Computed values

Within r2SCAN shifted to the HSE06 gap, CaSn(PO4)2 in C2/m is found to have a direct absorption onset at α = 1 μm⁻¹ of 6.17 eV, a theoretical absorption onset relative to the band gap of 0.67 eV, a direct absorption onset at α = 10 μm⁻¹ of 6.87 eV, a direct-transition absorption coefficient α(589 nm) of 0.00 per μm and an ideal solar conversion efficiency of a 0.5 micron thick PV cell without phonon-assisted absorption of 0.0 %. Within r2SCAN+rVV10 shifted to the HSE06 gap, C₁₂H₁₆Br₂CuN₂O₃ in P1̄ is found to have a direct absorption onset at α = 1 μm⁻¹ of 3.55 eV, a theoretical absorption onset relative to the band gap of 0.05 eV, a direct absorption onset at α = 10 μm⁻¹ of 5.24 eV, a direct-transition absorption coefficient α(589 nm) of 0.00 per μm and an ideal solar conversion efficiency of a 0.5 micron thick PV cell without phonon-assisted absorption of 0.7 %. NaLi₂CeBr₆ in R3 was studied in r2SCAN+U shifted to the HSE06 gap, where its direct absorption onset at α = 1 μm⁻¹ equals 6.14 eV, its theoretical absorption onset relative to the band gap equals 1.32 eV, its direct absorption onset at α = 10 μm⁻¹ equals 6.40 eV, its direct-transition absorption coefficient α(589 nm) equals 0.00 per μm and its ideal solar conversion efficiency of a 0.5 micron thick PV cell without phonon-assisted absorption equals 0.0 %. Within r2SCAN+rVV10 shifted to the HSE06 gap, Bi₂S₆O₂₁ in P1̄ is found to have a direct absorption onset at α = 1 μm⁻¹ of 6.11 eV, a theoretical absorption onset relative to the band gap of 0.08 eV, a direct absorption onset at α = 10 μm⁻¹ of 6.40 eV, a direct-transition absorption coefficient α(589 nm) of 0.00 per μm and an ideal solar conversion efficiency of a 0.5 micron thick PV cell without phonon-assisted absorption of 0.0 %. Within r2SCAN+U shifted to the HSE06 gap, alpha-sodium vanadyl phosphate is found to have a direct absorption onset at α = 1 μm⁻¹ of 3.22 eV, a theoretical absorption onset relative to the band gap of 0.24 eV, a direct absorption onset at α = 10 μm⁻¹ of 4.87 eV, a direct-transition absorption coefficient α(589 nm) of 0.00 per μm and an ideal solar conversion efficiency of a 0.5 micron thick PV cell without phonon-assisted absorption of 2.4 %. Within r2SCAN+rVV10 shifted to the HSE06 gap, RbSrBiBr₆ in P3̄1c is found to have a direct absorption onset at α = 1 μm⁻¹ of 4.69 eV, a theoretical absorption onset relative to the band gap of 0.01 eV, a direct absorption onset at α = 10 μm⁻¹ of 4.69 eV, a direct-transition absorption coefficient α(589 nm) of 0.00 per μm and an ideal solar conversion efficiency of a 0.5 micron thick PV cell without phonon-assisted absorption of 0.0 %. BeVSi₂O₆ in C2/c was studied in r2SCAN+U shifted to the HSE06 gap, where its direct absorption onset at α = 1 μm⁻¹ equals 5.46 eV, its theoretical absorption onset relative to the band gap equals 1.48 eV, its direct absorption onset at α = 10 μm⁻¹ equals 5.89 eV, its direct-transition absorption coefficient α(589 nm) equals 0.00 per μm and its ideal solar conversion efficiency of a 0.5 micron thick PV cell without phonon-assisted absorption equals 0.0 %. PbPtTeO6 in P-31c was studied in r2SCAN shifted to the HSE06 gap, where its direct absorption onset at α = 1 μm⁻¹ equals 3.32 eV, its theoretical absorption onset relative to the band gap equals 0.14 eV, its direct absorption onset at α = 10 μm⁻¹ equals 3.98 eV, its direct-transition absorption coefficient α(589 nm) equals 0.00 per μm and its ideal solar conversion efficiency of a 0.5 micron thick PV cell without phonon-assisted absorption equals 2.1 %. Within r2SCAN shifted to the HSE06 gap, La₃Si₂O₈Cl in C2/c is found to have a direct absorption onset at α = 1 μm⁻¹ of 6.98 eV, a theoretical absorption onset relative to the band gap of 0.06 eV, a direct absorption onset at α = 10 μm⁻¹ of 7.16 eV, a direct-transition absorption coefficient α(589 nm) of 0.00 per μm and an ideal solar conversion efficiency of a 0.5 micron thick PV cell without phonon-assisted absorption of 0.0 %. Ba₄Mn₃ZrO₁₂ in R3̄m was studied in r2SCAN+U shifted to the HSE06 gap, where its direct absorption onset at α = 1 μm⁻¹ equals 4.02 eV, its theoretical absorption onset relative to the band gap equals 0.12 eV, its direct absorption onset at α = 10 μm⁻¹ equals 4.22 eV, its direct-transition absorption coefficient α(589 nm) equals 0.00 per μm and its ideal solar conversion efficiency of a 0.5 micron thick PV cell without phonon-assisted absorption equals 0.0 %. Tl2GaF5 in Cmcm was studied in r2SCAN shifted to the HSE06 gap, where its direct absorption onset at α = 1 μm⁻¹ equals 5.28 eV, its theoretical absorption onset relative to the band gap equals 0.09 eV, its direct absorption onset at α = 10 μm⁻¹ equals 5.64 eV, its direct-transition absorption coefficient α(589 nm) equals 0.00 per μm and its ideal solar conversion efficiency of a 0.5 micron thick PV cell without phonon-assisted absorption equals 0.0 %. Within r2SCAN+U shifted to the HSE06 gap, NiTeF6 in R-3 is found to have a direct absorption onset at α = 1 μm⁻¹ of 4.91 eV, a theoretical absorption onset relative to the band gap of 0.09 eV, a direct absorption onset at α = 10 μm⁻¹ of 4.95 eV, a direct-transition absorption coefficient α(589 nm) of 0.00 per μm and an ideal solar conversion efficiency of a 0.5 micron thick PV cell without phonon-assisted absorption of 0.0 %. AcTeI in Pmmn was studied in r2SCAN+rVV10 shifted to the HSE06 gap, where its direct absorption onset at α = 1 μm⁻¹ equals 3.31 eV, its theoretical absorption onset relative to the band gap equals 0.49 eV, its direct absorption onset at α = 10 μm⁻¹ equals 3.40 eV, its direct-transition absorption coefficient α(589 nm) equals 0.00 per μm and its ideal solar conversion efficiency of a 0.5 micron thick PV cell without phonon-assisted absorption equals 2.0 %. K2GeF4 in Cmcm was studied in r2SCAN shifted to the HSE06 gap, where its direct absorption onset at α = 1 μm⁻¹ equals 3.52 eV, its theoretical absorption onset relative to the band gap equals 0.15 eV, its direct absorption onset at α = 10 μm⁻¹ equals 3.52 eV, its direct-transition absorption coefficient α(589 nm) equals 0.00 per μm and its ideal solar conversion efficiency of a 0.5 micron thick PV cell without phonon-assisted absorption equals 1.2 %. Within r2SCAN+rVV10 shifted to the HSE06 gap, K₂HgZnBr₆ in R3 is found to have a direct absorption onset at α = 1 μm⁻¹ of 3.24 eV, a theoretical absorption onset relative to the band gap of 0.01 eV, a direct absorption onset at α = 10 μm⁻¹ of 3.67 eV, a direct-transition absorption coefficient α(589 nm) of 0.00 per μm and an ideal solar conversion efficiency of a 0.5 micron thick PV cell without phonon-assisted absorption of 2.6 %. Within r2SCAN shifted to the HSE06 gap, AlPO₄ (aluminium phosphate) in C2 is found to have a direct absorption onset at α = 1 μm⁻¹ of 8.97 eV, a theoretical absorption onset relative to the band gap of 1.53 eV, a direct absorption onset at α = 10 μm⁻¹ of 9.53 eV, a direct-transition absorption coefficient α(589 nm) of 0.00 per μm and an ideal solar conversion efficiency of a 0.5 micron thick PV cell without phonon-assisted absorption of 0.0 %. Within r2SCAN+U+rVV10 shifted to the HSE06 gap, FrVBr₃ in P6₃/mmc is found to have a direct absorption onset at α = 1 μm⁻¹ of 4.30 eV, a theoretical absorption onset relative to the band gap of 0.21 eV, a direct absorption onset at α = 10 μm⁻¹ of 5.24 eV, a direct-transition absorption coefficient α(589 nm) of 0.00 per μm and an ideal solar conversion efficiency of a 0.5 micron thick PV cell without phonon-assisted absorption of 0.0 %. Within r2SCAN shifted to the HSE06 gap, CsSbF₄ (cesium tetrafluoroantimonate(III)) in Pbam is found to have a direct absorption onset at α = 1 μm⁻¹ of 5.85 eV, a theoretical absorption onset relative to the band gap of 0.01 eV, a direct absorption onset at α = 10 μm⁻¹ of 5.86 eV, a direct-transition absorption coefficient α(589 nm) of 0.00 per μm and an ideal solar conversion efficiency of a 0.5 micron thick PV cell without phonon-assisted absorption of 0.0 %. Within r2SCAN shifted to the HSE06 gap, NaErW₂O₈ in I4̄ (remark: 4f levels left out) is found to have a direct absorption onset at α = 1 μm⁻¹ of 5.41 eV, a theoretical absorption onset relative to the band gap of 0.06 eV, a direct absorption onset at α = 10 μm⁻¹ of 5.81 eV, a direct-transition absorption coefficient α(589 nm) of 0.00 per μm and an ideal solar conversion efficiency of a 0.5 micron thick PV cell without phonon-assisted absorption of 0.0 %. Within r2SCAN shifted to the HSE06 gap, NaBiWO4(SeO4) in I-4 is found to have a direct absorption onset at α = 1 μm⁻¹ of 5.14 eV, a theoretical absorption onset relative to the band gap of 0.03 eV, a direct absorption onset at α = 10 μm⁻¹ of 5.23 eV, a direct-transition absorption coefficient α(589 nm) of 0.00 per μm and an ideal solar conversion efficiency of a 0.5 micron thick PV cell without phonon-assisted absorption of 0.0 %. Within r2SCAN shifted to the HSE06 gap, Cs₂Li₂SiO₄ in P1̄ is found to have a direct absorption onset at α = 1 μm⁻¹ of 6.10 eV, a theoretical absorption onset relative to the band gap of 0.56 eV, a direct absorption onset at α = 10 μm⁻¹ of 6.62 eV, a direct-transition absorption coefficient α(589 nm) of 0.00 per μm and an ideal solar conversion efficiency of a 0.5 micron thick PV cell without phonon-assisted absorption of 0.0 %. Within r2SCAN+U+rVV10 shifted to the HSE06 gap, Rb₃K₃FeBr₈ in C2/m is found to have a direct absorption onset at α = 1 μm⁻¹ of 4.69 eV, a theoretical absorption onset relative to the band gap of 0.84 eV, a direct absorption onset at α = 10 μm⁻¹ of 5.31 eV, a direct-transition absorption coefficient α(589 nm) of 0.00 per μm and an ideal solar conversion efficiency of a 0.5 micron thick PV cell without phonon-assisted absorption of 0.0 %. Within r2SCAN+rVV10 shifted to the HSE06 gap, TlAsBr₄ in C2/c is found to have a direct absorption onset at α = 1 μm⁻¹ of 2.91 eV, a theoretical absorption onset relative to the band gap of 0.14 eV, a direct absorption onset at α = 10 μm⁻¹ of 3.16 eV, a direct-transition absorption coefficient α(589 nm) of 0.00 per μm and an ideal solar conversion efficiency of a 0.5 micron thick PV cell without phonon-assisted absorption of 5.3 %. Within r2SCAN shifted to the HSE06 gap + spin-orbit coupling, Fr4AtBr3 in Cmmm is found to have a direct absorption onset at α = 1 μm⁻¹ of 3.68 eV, a theoretical absorption onset relative to the band gap of 0.21 eV, a direct absorption onset at α = 10 μm⁻¹ of 4.84 eV, a direct-transition absorption coefficient α(589 nm) of 0.00 per μm and an ideal solar conversion efficiency of a 0.5 micron thick PV cell without phonon-assisted absorption of 0.8 %. HgWO4 in C2/c was studied in r2SCAN shifted to the HSE06 gap, where its direct absorption onset at α = 1 μm⁻¹ equals 4.14 eV, its theoretical absorption onset relative to the band gap equals 0.40 eV, its direct absorption onset at α = 10 μm⁻¹ equals 4.69 eV, its direct-transition absorption coefficient α(589 nm) equals 0.00 per μm and its ideal solar conversion efficiency of a 0.5 micron thick PV cell without phonon-assisted absorption equals 0.0 %. Within r2SCAN+rVV10 shifted to the HSE06 gap, KNb₂Cl₁₁ in P1̄ is found to have a direct absorption onset at α = 1 μm⁻¹ of 3.46 eV, a theoretical absorption onset relative to the band gap of 0.29 eV, a direct absorption onset at α = 10 μm⁻¹ of 3.65 eV, a direct-transition absorption coefficient α(589 nm) of 0.00 per μm and an ideal solar conversion efficiency of a 0.5 micron thick PV cell without phonon-assisted absorption of 1.5 %. Within r2SCAN+rVV10 shifted to the HSE06 gap, C₁₆H₂₁BrO in P2₁ is found to have a direct absorption onset at α = 1 μm⁻¹ of 4.85 eV, a theoretical absorption onset relative to the band gap of 0.25 eV, a direct absorption onset at α = 10 μm⁻¹ of 4.89 eV, a direct-transition absorption coefficient α(589 nm) of 0.00 per μm and an ideal solar conversion efficiency of a 0.5 micron thick PV cell without phonon-assisted absorption of 0.0 %. Within r2SCAN shifted to the HSE06 gap, RbZn₂(SeO₃)₂(OH) in P1̄ is found to have a direct absorption onset at α = 1 μm⁻¹ of 5.97 eV, a theoretical absorption onset relative to the band gap of 0.15 eV, a direct absorption onset at α = 10 μm⁻¹ of 6.12 eV, a direct-transition absorption coefficient α(589 nm) of 0.00 per μm and an ideal solar conversion efficiency of a 0.5 micron thick PV cell without phonon-assisted absorption of 0.0 %. C22H16N2O14 in P-1 was studied in r2SCAN+rVV10 shifted to the HSE06 gap, where its direct absorption onset at α = 1 μm⁻¹ equals 3.86 eV, its theoretical absorption onset relative to the band gap equals 0.01 eV, its direct absorption onset at α = 10 μm⁻¹ equals 3.86 eV, its direct-transition absorption coefficient α(589 nm) equals 0.00 per μm and its ideal solar conversion efficiency of a 0.5 micron thick PV cell without phonon-assisted absorption equals 0.1 %. KAlW₂O₈ (potassium aluminum tungstate) in P3̄m1 was studied in r2SCAN shifted to the HSE06 gap, where its direct absorption onset at α = 1 μm⁻¹ equals 6.36 eV, its theoretical absorption onset relative to the band gap equals 0.05 eV, its direct absorption onset at α = 10 μm⁻¹ equals 6.51 eV, its direct-transition absorption coefficient α(589 nm) equals 0.00 per μm and its ideal solar conversion efficiency of a 0.5 micron thick PV cell without phonon-assisted absorption equals 0.0 %. FrK₅I₆ in C2/m was studied in r2SCAN+rVV10 shifted to the HSE06 gap, where its direct absorption onset at α = 1 μm⁻¹ equals 4.88 eV, its theoretical absorption onset relative to the band gap equals 0.04 eV, its direct absorption onset at α = 10 μm⁻¹ equals 5.71 eV, its direct-transition absorption coefficient α(589 nm) equals 0.00 per μm and its ideal solar conversion efficiency of a 0.5 micron thick PV cell without phonon-assisted absorption equals 0.0 %. Within r2SCAN shifted to the HSE06 gap, NaNdGa4S8 in Fddd (remark: 4f levels left out) is found to have a direct absorption onset at α = 1 μm⁻¹ of 3.73 eV, a theoretical absorption onset relative to the band gap of 0.61 eV, a direct absorption onset at α = 10 μm⁻¹ of 4.37 eV, a direct-transition absorption coefficient α(589 nm) of 0.00 per μm and an ideal solar conversion efficiency of a 0.5 micron thick PV cell without phonon-assisted absorption of 0.5 %.